First-principles data

When Ga3Al2As5 in I-4m2 is calculated with r2SCAN, the harmonic average of the effective mass of holes over crystal directions is 0.182 mₑ. We ran AK13 on Ac₂ZnO₄ in I4/mmm (-0.5% (001) biaxial strain) and found that its harmonic average of the effective mass of holes over crystal directions is 0.760 mₑ. When Sr₂Ca₂AsBiO in I4mm (-3% (110) biaxial strain) is calculated with PBEsol (remark: doubtful), the harmonic average of the effective mass of holes over crystal directions is 0.291 mₑ. When Al2SnS in I-42d is calculated with WC, the harmonic average of the effective mass of holes over crystal directions is 0.986 mₑ. When Al₂ScYN₄ in I-4m2 is calculated with r2SCAN, the harmonic average of the effective mass of holes over crystal directions is 0.442 mₑ. We ran r2SCAN on higher manganese silicide Mn₄Si₇ (uniaxial [001] strain of -1.6%) and found that its harmonic average of the effective mass of holes over crystal directions is 1.856 mₑ, its strain energy is 3.609 meV atom⁻¹ and its σ (uniaxial, tension positive) is -6.284 GPa. When HfCs₂Br₅I in I4mm (+2% (110) biaxial strain) is calculated with r2SCAN, the harmonic average of the effective mass of holes over crystal directions is 1.002 mₑ, the strain energy is 1.304 meV atom⁻¹ and the average in-plane stress (σxx + σyy)/2 (tensile > 0) is 0.290 GPa. We ran r2SCAN+rVV10 on Ca3YNP2 in Immm (on the lattice of Ca3LaNP2) and found that its harmonic average of the effective mass of holes over crystal directions is 0.287 mₑ. When Al₃InAsSb₃ in R3m is calculated with OFR2, the harmonic average of the effective mass of holes over crystal directions is 0.161 mₑ. When ZnCsP in P-6m2 (uniaxial [1-100] strain of -0.8%) is calculated with vdW-DF2, the harmonic average of the effective mass of holes over crystal directions is 0.218 mₑ, the strain energy is 0.411 meV atom⁻¹ and the σ (uniaxial, tension positive) is -0.568 GPa. We ran rev-vdW-DF2 on GeAsSe in Pnna (+0.75% (001) biaxial strain) (remark: doubtful) and found that its harmonic average of the effective mass of holes over crystal directions is 0.973 mₑ. When LuTlTe₂ in P6₃/mmc is calculated with r2SCAN+SOC, the harmonic average of the effective mass of holes over crystal directions is 0.208 mₑ. We ran r2SCAN+D3(BJ) on C₁₂H₁₀Cl₂HgN₂O₄ in P-1 (at p = 1.5 GPa) (remark: doubtful) and found that its harmonic average of the effective mass of holes over crystal directions is 1.847 mₑ. We ran PBEsol on Al₆Ba₄O₁₂Se in I-43m (remark: doubtful) and found that its harmonic average of the effective mass of holes over crystal directions is 3.723 mₑ. When a free-standing 2D crystal of PbFBr (keeping the PbFI lattice) is calculated with r2SCAN, the harmonic average of the effective mass of holes over crystal directions is 0.998 mₑ. When HfTe₂I₂ in P-1 is calculated with r2SCAN+D3(BJ), the harmonic average of the effective mass of holes over crystal directions is 0.931 mₑ. When Zn₂Hg₂CdS₅ in R3m is calculated with r2SCAN, the harmonic average of the effective mass of holes over crystal directions is 0.336 mₑ. When Al₃Ga₂InP₆ in R3 is calculated with MS1, the harmonic average of the effective mass of holes over crystal directions is 0.333 mₑ. When Ga₂AsPO₆ in R3m is calculated with LMBJ (remark: doubtful), the harmonic average of the effective mass of holes over crystal directions is 5.958 mₑ. We ran PBEsol on Al₇P₂As₃Sb₂ in R3m and found that its harmonic average of the effective mass of holes over crystal directions is 0.270 mₑ. When HgCd₂BeMg₂Se₆ in Pm is calculated with PBEsol, the harmonic average of the effective mass of holes over crystal directions is 0.277 mₑ. When 21R-SiC in R3m is calculated with PBEsol, the harmonic average of the effective mass of holes over crystal directions is 0.622 mₑ. As measured, SiC (alpha, wurtzite, P63mc) has a hole mass of 1 m_e (300 K). When CsAsCl₆ in F-43m is calculated with HSE06 (remark: doubtful), the harmonic average of the effective mass of holes over crystal directions is 3.131 mₑ. We ran HSE12s on C17H10N5O8S4 in P-1 (remark: doubtful) and found that its harmonic average of the effective mass of holes over crystal directions is 2.604 mₑ.